Computed values

According to PBE+D3(BJ), As1 Ga5 N1 P3 (space group No. 8) (remark: doubtful: it includes the strain energy of another functional's geometry) has an enthalpy of mixing ΔH<sub>mix</sub> from the Cm end members Ga<sub>5</sub>P<sub>4</sub>As and Ga<sub>5</sub>N<sub>4</sub>As of 54.98 meV atom⁻¹.
According to PBE+D3(BJ), As1 Ga5 N2 P2 (space group No. 8) (remark: doubtful: it includes the strain energy of another functional's geometry) has an enthalpy of mixing ΔH<sub>mix</sub> from the Cm end members Ga<sub>5</sub>P<sub>4</sub>As and Ga<sub>5</sub>N<sub>4</sub>As of 73.95 meV atom⁻¹.